Computed values

| crystal | symmetry | case | theory | result |
|---|---|---|---|---|
| SrRuGe₃ | P6₃/mmc | (112̄0) surface plane, 12.3-Å-thick slab | DFT (r2SCAN) | mean nearest-neighbour distance 2.580 Å; z_max − z_min of the slab's atomic positions 11.72 Å; minimum distance between any two atoms 2.376 Å |
| rutile-type PdF₂ | - | (001) surface plane, 3.5-Å-thick slab | DFT (r2SCAN) | mean nearest-neighbour distance 1.926 Å; z_max − z_min of the slab's atomic positions 1.674 Å; minimum distance between any two atoms 1.926 Å |
| YScIn₂N₄ | P2₁/m | (010) surface plane, 5.0-Å-thick slab | hybrid DFT (HSE06) | mean nearest-neighbour distance 2.075 Å; z_max − z_min of the slab's atomic positions 3.698 Å; minimum distance between any two atoms 2.013 Å |
| ordered CuIn₀.₅Ga₀.₅SeTe | C2 | (100) surface plane, 11.8-Å-thick slab | hybrid DFT (HSE06) | mean nearest-neighbour distance 2.499 Å; z_max − z_min of the slab's atomic positions 12.00 Å; minimum distance between any two atoms 2.356 Å |
| Cs₂MnCl₆ | Fm3̄m | (110) surface plane, 14.3-Å-thick slab | hybrid DFT (HSE06) | mean nearest-neighbour distance 2.575 Å; z_max − z_min of the slab's atomic positions 14.11 Å; minimum distance between any two atoms 2.258 Å |
| ordered In₀.₅Al₀.₅As₀.₅Sb₀.₅ | Pmn2₁ | (100) surface plane, 15.1-Å-thick slab | hybrid DFT (HSE06) | mean nearest-neighbour distance 2.543 Å; z_max − z_min of the slab's atomic positions 13.54 Å; minimum distance between any two atoms 2.399 Å |
| Pt₂B | P6₃/mmc | (101̄1) surface plane, 7.3-Å-thick slab | DFT (PBEsol) | mean nearest-neighbour distance 2.082 Å; z_max − z_min of the slab's atomic positions 6.155 Å; minimum distance between any two atoms 2.043 Å |
| Ti₂NbZn₃ | P4/mmm | (110) surface plane, 4.0-Å-thick slab | DFT (r2SCAN) | mean nearest-neighbour distance 2.657 Å; z_max − z_min of the slab's atomic positions 1.946 Å; minimum distance between any two atoms 2.632 Å |
| Fr₂RbLuF₆ | Fm3̄m | (110) surface plane, 10.2-Å-thick slab | hybrid DFT (HSE06) | mean nearest-neighbour distance 2.387 Å; z_max − z_min of the slab's atomic positions 9.350 Å; minimum distance between any two atoms 2.099 Å |
| ScHfIrCu | F-43m | (110) surface, 6.8 Å film | DFT (r2SCAN) | mean nearest-neighbour distance 2.701 Å; z_max − z_min of the slab's atomic positions 4.814 Å; minimum distance between any two atoms 2.577 Å |
| Co₃AlSi₅ | C2/c | (100) surface plane, 11.4-Å-thick slab | DFT (r2SCAN) | mean nearest-neighbour distance 2.288 Å; z_max − z_min of the slab's atomic positions 9.596 Å; minimum distance between any two atoms 2.263 Å |
| ZrSiTe | P4/nmm | 2D slab, 2-layer | r²SCAN+D3(BJ) | mean nearest-neighbour distance 2.777 Å; thickness t measured between outermost atomic centres 16.89 Å; average interlayer distance d 9.864 Å |
| LaAlGe₂ | Cmcm | (001) surface plane, 9.4-Å-thick slab | DFT (r2SCAN) | mean nearest-neighbour distance 2.683 Å; z_max − z_min of the slab's atomic positions 7.413 Å; minimum distance between any two atoms 2.477 Å |
| Zr₂TiNbN₄ | P6̄m2 | (112̄0) surface plane, 6.1-Å-thick slab | DFT (r2SCAN) | mean nearest-neighbour distance 2.063 Å; z_max − z_min of the slab's atomic positions 4.609 Å; minimum distance between any two atoms 1.951 Å |
| Sc₃Pt₂Ag₃ | P6̄2m | (101̄0) surface plane, 6.3-Å-thick slab | DFT (r2SCAN) | mean nearest-neighbour distance 2.694 Å; z_max − z_min of the slab's atomic positions 4.688 Å; minimum distance between any two atoms 2.623 Å |
| LaAuInGa2 | - | (100) film, about 9 Å thick ({100} on the underlying tetragonal axes), with Tl for the outermost Ga | DFT (PBEsol) | mean nearest-neighbour distance 2.797 Å; thickness t measured between outermost atomic centres 8.231 Å; nearest-neighbor distance between a substituted site and the rest of the film 2.767 Å |
| ordered Zr₀.₅Ti₁.₅N | Amm2 | (010) surface plane, 3.5-Å-thick slab | DFT (r2SCAN) | mean nearest-neighbour distance 2.050 Å; z_max − z_min of the slab's atomic positions 2.561 Å; minimum distance between any two atoms 2.009 Å |
| TiMoAl₄ | - | (001) surface slab, ~12 Å slab cut parallel to {001} of the tetragonal parent structure, with Ni occupying the outermost Ti sites | DFT (PBEsol) | mean nearest-neighbour distance 2.536 Å; thickness t measured between outermost atomic centres 9.972 Å; nearest-neighbor distance between a substituted site and the rest of the film 2.372 Å |
| CoPdNi₅ | R3m | (112̄0) surface plane, 6.3-Å-thick slab | DFT (PBEsol) | mean nearest-neighbour distance 2.373 Å; z_max − z_min of the slab's atomic positions 5.549 Å; minimum distance between any two atoms 2.297 Å |
| BiF3 | P-3c1 | (0001) surface, 10.7 Å film | hybrid DFT (HSE06) | mean nearest-neighbour distance 2.324 Å; z_max − z_min of the slab's atomic positions 9.382 Å; minimum distance between any two atoms 2.261 Å |
| BaTlAs | P3m1 | (112̄0) surface plane, 6.9-Å-thick slab | DFT (r2SCAN) | mean nearest-neighbour distance 2.962 Å; z_max − z_min of the slab's atomic positions 4.797 Å; minimum distance between any two atoms 2.811 Å |
| BaRh2In | R-3m | (11-20) surface, 6.9 Å film | DFT (r2SCAN) | mean nearest-neighbour distance 2.657 Å; z_max − z_min of the slab's atomic positions 5.057 Å; minimum distance between any two atoms 2.467 Å |
| CeS₂ | P4/nmm | (100) surface plane, 8.0-Å-thick slab | DFT (r2SCAN) | mean nearest-neighbour distance 2.705 Å; z_max − z_min of the slab's atomic positions 8.670 Å; minimum distance between any two atoms 2.589 Å |
| CoNi5 | P4/mmm | (101) surface, 11.9 Å film | DFT (r2SCAN) | mean nearest-neighbour distance 2.405 Å; z_max − z_min of the slab's atomic positions 10.95 Å; minimum distance between any two atoms 2.343 Å |